r²SCAN run on AgBiMoO5 (silver bismuth molybdenum oxide) (space group C2/c) finished: d_NN(Mo–O) = 1.76 Å, d_NN(Ag–O) = 2.11 Å, d_NN(Bi–O) = 2.24 Å
r²SCAN run on V2Cr4C3P3 (space group C2/c) finished: partial DOS of V 3d states at E_F per eV and V atom = 0.89, partial DOS of Cr 3d states at E_F per eV and Cr atom = 0.81, partial DOS of C 2p states at E_F per eV and C atom = 0.096, partial DOS of P 3p states at E_F per eV and P atom = 0.15